Calculated properties

According to HISS, rhenium substituting for indium (Re(In)) in cubic In2O3 (In site with 6 O ligands, mean bond length 2.19 Å, net spin moment 0 μB when the charge is +4 and 1 μB when it is +3) (remark: such barriers missed their lab check, and real ones can be far lower) has a height of the crossing point above the initial-state minimum in the configuration coordinate diagram, electron capture at q = +4 of 0.85 eV and a Marcus-theory energy barrier to electron capture, initial charge +4 of 0.85 eV.

At the DD-PBE0 on HSE06 geometries level, N on O's site next to Si on Hf's site in HfSiO4 in I41/amd (charge 0, spin 1/2, about Cs symmetry, nucleus: O with 1 Si at 1.63 Å and 2 Hf at 2.12 to 2.28 Å, 2.92 Å from the atom with the most spin, mean of 2 alike) shows an isotropic hyperfine interaction with the oxygen-17 nucleus of -1.03 MHz, a uniaxial hyperfine constant b of the oxygen-17 nucleus (A∥ = a + 2b) of -1.87 MHz, an e²qQ/h for ¹⁷O of -3.13 MHz and a N↑ − N↓ in the atom's Voronoi cell of 0.009 electrons.

According to HSE06//r2SCAN+rVV10, a single Sn adatom on Si(111), with one H on each top Si atom (remark: the same calculation in r2SCAN+rVV10 missed its lab check on barriers; it has partly or wholly broken a bond of the surface; assumes that the spin changes freely along the path) has an E_a for hopping along the fast-diffusion direction of 0.936 eV.

At the HSE06 on r2SCAN+rVV10 geometries level, vacancy-compensated Gd-doped Pca2₁ ZrO2, Gd on 12.5% of cation sites and vacancies on 3.12% of O sites (Zr28Gd4O62 SQS supercell, one configuration, matched to the polar phase's (111) plane at +2% biaxial strain, own lowest-energy orientation) (remark: not checked against measurements; the polar phase is strongly distorted; a more distorted form of the stress-free polar phase is lower; the best-oriented polar phase is strongly distorted; 4f levels left out) shows an energy of the highest filled state with respect to the polar Pca2_1 film's, with the anions as the alignment reference of 0.00 eV and a conduction band minimum relative to that of the polar Pca21 film (aligned at the anions) of 0.00 eV.

At the r2SCAN on r2SCAN+rVV10 geometries level, a Cl atom (bonded to Si, and to Si of the surface) of intact adsorbed SiH2Cl2 on clean β-Si3N4(10-10) slab (adsorbate coverage of 0.76 per nm²) (remark: at best metastable, as a reacted form is lower) shows a ground-state QTAIM charge of Cl of -0.75 e, an atoms-in-molecules (AIM) charge on Cl with the core vacancy present and its charge counted of -0.04 e and a number of electrons gained by the adsorbate on core-hole formation from Bader analysis, which overestimates the charge transfer of 0.23.

According to G0W0@ωB97X-D3(BJ)//ωB97X-D3(BJ), gaseous AuBr2 (name: gold dibromide) (remark: not checked against measurements) has a BE of occupied level 13 (levels counted from the highest, degeneracies grouped) of 14.1 eV, a BE of occupied level 14 (levels counted from the highest, degeneracies grouped) of 15.0 eV, a BE of occupied level 15 (levels counted from the highest, degeneracies grouped) of 24.2 eV and a BE of occupied level 16 (levels counted from the highest, degeneracies grouped) of 24.7 eV.

At the B3LYP-D4/C-PCM level, the HO2⁻-driven Si-O bond cleavage in water of the low-k OSG cluster model Si(CH3)2(OH)-OSiH3, with HO2⁻ keeping its O-O bond (1 M etchant, 3 more waters treated explicitly, associative channel) (remark: this method missed its lab check) shows a Gibbs energy change at 25 °C on going from the structure at the foot of the ωB97M-V barrier to the one at its top of 72.2 kJ/mol.

At the r2SCAN ΔSCF on HSE06 geometries level, an O atom (bonded to 1 H at 0.96 Å, 1 Ga at 1.86 Å and 1 Zn at 2.02 Å; bonded to the added H; 0.4 Å into the amorphous InGa3Zn2O8 from the interface) at Si on Ga's site with added H (charge +2; 1.8 Å into the amorphous InGa3Zn2O8 from the interface) in a stack of all-amorphous HfO2-on-InGa3Zn2O8 stack (remark: atoms' shifts narrowly missed their lab check; one small model of the interface; includes a wider rearrangement of the stack) shows a XPS binding-energy shift of O 1s from the same atom's defect-free value of 2.78 eV.

According to PW6B95-D3(BJ)//ωB97X-D3(BJ) (ωB97X-V for some structures), the gas-phase ligand exchange MoOCl4 + Al(N(CH3)2)3 → MoO(N(CH3)2)Cl3 + Al(N(CH3)2)2Cl (remark: not checked against measurements) has an enthalpy of the singlet transition state relative to the separated reactants at 298 K of -97.4 kJ/mol.

According to PBEsol on HSE06 geometries, N on O's site next to a vacancy of Al in theta-Al2O3 in C2/m (charge +3, spin 1/2, on the Al site with 4 O at a mean 1.77 Å and the O site with 3 Al at a mean 1.83 Å, about Cs symmetry, nucleus: Al with 4 O at 1.74 to 1.89 Å, 2.86 Å from the atom with the most spin, mean of 2 alike) (remark: the isotropic part lacks core polarization) has a ²⁷Al isotropic hyperfine coupling constant of -1.47 MHz and a ²⁷Al anisotropic hyperfine constant b (A∥ = a + 2b) of 0.87 MHz.

According to DFT-HSE06, Zn on Ga's site with added H near the interface of Al2O3 on GaN(0001) (Ga-face GaN(0001)/Al2O3, interface no. 1, 3.4 Å on the GaN side) (remark: one site in one model; shallow levels aren't counted) has a charge state stable throughout the band gap of GaN of 0.00 e.

At the PBEsol ΔSCF on r2SCAN+rVV10 geometries level, a Cl atom (bonded to Zr of the surface; accepting an H bond from O) of intact adsorbed Si(nPr)Cl3 on ZrO2(-111) (monoclinic, hydroxylated, bridging OH at 4.5 nm⁻²) (adsorbate coverage of 0.75 per nm²) (remark: its lab check passed, but had no case like this; partly dissociated, with a bond stretched by over 18%; at best metastable, as a reacted form is lower; a bond of the surface opens) shows an E_B(Cl 2p3/2) (adsorbate-free surface E_vac = 0, calibrated to one experimental line) of 203.21 eV.

At the rev-vdW-DF2 level, chd adsorbed on Mo(110) precovered with 1.7 PhEt per nm² (1.75 nm² cell, PhEt: ethylbenzene, chd: 1,3-cyclohexadiene) (remark: this method missed its lab check on clean surfaces; the search may have missed a lower arrangement of the layer; the clean surface's cell may differ in width) shows an adsorption energy difference from the bare surface (positive if weaker) of 0.44 eV.

At the r2SCAN+rVV10 level, a metal-ferroelectric-metal stack of (001)-oriented P4mm BaTiO3 and Pt(001) electrodes at zero bias (17 cation planes thick, ending in TiO2, fcc Pt strained to fit the film, abrupt single-domain model, with Hf in place of all the outermost cations at its top interface, polarized toward the top interface, reached by spontaneous reversal from the opposite polarity) (remark: not checked against measurements) shows an out-of-plane internal field E_int in the film (positive if parallel to the polarization) of 0.6 MV/cm.

At the r2SCAN+rVV10//rev-vdW-DF2 level, the reaction Ti(CH3)Cl3* → TiCl3* + CH3* on Si-terminated C54-TiSi2(111) precovered with 10.3 Cl per nm² (1.36 nm² cell) (remark: the same calculation in rev-vdW-DF2 missed its lab check on clean surfaces' barriers; the surface itself rearranges; the layer rearranges into a lower form than its reference; it may split as it lands; the layer has a lower arrangement that the search missed; counts from the reactant's rearranged layer; may include a further rebuilding of the surface) shows an energy barrier for the surface reaction from the adsorbed initial state of 1.18 eV.

According to RPBE, Ga1 Sb1 in No. 216 (biaxial tension, ε_xx = ε_yy, σ_zz = 0, z ⊥ (110)) (remark: not checked against measurements) has an ideal biaxial tensile strength σ_id (first peak in true stress) of 6.69 GPa and a biaxial engineering strain at peak stress of 16 %.

According to optB88-vdW//rev-vdW-DF2, MoOBr adsorbed on Mo/Si-terminated tetragonal MoSi2(110) (remark: the same calculation in rev-vdW-DF2 missed its lab check on binding energies) has a ΔG_ads (harmonic approximation, 200 °C, 10 Pa) of -3.95 eV, a ΔG_ads (harmonic approximation, 300 °C, 10 Pa) of -3.65 eV and a ΔG_ads (harmonic approximation, 400 °C, 10 Pa) of -3.35 eV.

At the DFT-r2SCAN level, a Zn atom (bonded to 4 O; to 5 O without the defect; 3.27 Å from the defect) at interstitial H (charge -1; as H on metal; nearest metals Zn at 1.6 Å, In at 2.2 Å, Zn at 2.4 Å, In at 3.1 Å and Zn at 3.1 Å) in a-InZnO (In:Zn = 1:2) (remark: not checked against measurements; a learned potential made the glass; usually not the lowest form at this charge; without the cell's charged background, about 0.2 eV higher per unit of positive charge; with the core hole its sign may differ) shows a Zn 1s binding energy shift in the initial-state approximation, relative to the Zn mean in the pristine film of 0.45 eV and a Zn 1s binding energy shift in the initial-state approximation, relative to the same atom without the defect of 0.71 eV.

At the DFT-HSE06 level, nickel substituting for yttrium (Ni(Y)) in cubic Y2O3 in No. 206 (charge 0, spin 1/2, on the Y site with 6 O at a mean 2.28 Å, about Ci symmetry, nucleus: Ni with 4 O at 2.00 Å, part of the defect and with the most spin) (remark: not checked against measurements) shows a ⁶¹Ni quadrupole coupling constant of -19.1 MHz and a quadrupolar asymmetry parameter η_Q of 0.05.

According to rev-vdW-DF2, SiH2I2 adsorbed on the Si-terminated NbSi2(10-12) surface pre-covered by 16.3 F nm⁻² (A = 1.53 nm²) (remark: the surface itself rearranges; it may split as it lands; the layer has a lower arrangement that the search missed; may include a further rebuilding of the surface) has an iodine–silicon bond length in the adsorbate of 2.46 Å and a longest Si-H bond length in the adsorbate of 1.49 Å.

According to r2SCAN ΔSCF, a Ga atom (neighbours O at 1.84, 1.92, 2.00 and 2.02 Å; H at 1.75 Å; nearest metal In at 3.04 Å; 1.75 Å from the defect) at an O vacancy holding one H (charge +1; as H on metal; the missing O was bonded to 2 In and 1 Ga; nearest metals Ga at 1.8 Å, In at 2.2 Å, In at 2.3 Å, In at 3.6 Å and Ga at 3.7 Å) in In-Ga-Zn oxide (amorphous, 3:2:1 metal atomic ratio) (remark: not checked against measurements; a learned potential made the glass; without the cell's charged background, about 0.2 eV higher per unit of positive charge) has a core-electron binding energy shift ΔCEBE of Ga 2p from the Ga mean in the defect-free film of -0.07 eV.

At the RPBE level, a 6-atom Fe cluster on bare RuAl(110) (lowest form found, unreacted with the surface) (remark: the same calculation in r2SCAN+rVV10 missed its lab check; its magnetic state differs between methods) shows a cluster binding energy per atom vs. separated adatoms on the surface (positive = bound) of 0.24 eV, a binding energy of one atom to the rest of the adsorbed cluster, relative to an isolated adatom (positive if bound) of 0.44 eV, an E_f/atom, referenced to the bulk metal of 0.46 eV, a cluster binding energy per atom with respect to atoms in vacuum (> 0 if bound) of 3.81 eV, an energy cost of dividing into two surface-bound clusters with 4 and 2 atoms of 0.73 eV and an energy cost of dividing into two surface-bound clusters with 3 and 3 atoms of 1.00 eV.

At the LC-ωPBE-D3(BJ)/SMD//B3LYP-D4 with no outer waters and a literature proton hydration energy level, the acid dissociation [Sn(C6H6O7)(H2O)] ⇌ [Sn(C6H5O7)(H2O)]⁻ + H⁺ in water (ligand, in any protonation state: citrate) (remark: the same calculation in ωB97M-V/SMD missed its lab check; the method's mean absolute error on like measurements is 4.1 log units) shows an acidity constant pK_a at 25 °C of 1.7.

According to LDA on r2SCAN+rVV10 geometries, a free-standing (100) slab of polar orthorhombic (Pca21) Hf0.5Zr0.5O2 with 6 cation layers (c-axis polar, Hf and Zr planes alternating, (1×2) cell, no adsorbates, 2 Ga substituted for Hf and 1 O vacancy in each 51 Å² cell, dopants in the first cation layer at the face of lower vacuum level before doping) (remark: the same calculation in r2SCAN+rVV10 missed its lab check; the doped film is only metastable; the doped film is only metastable with the dopants in the middle) has an E_seg of Ga from mid-film, negative = favorable of -1.341 eV per Ga.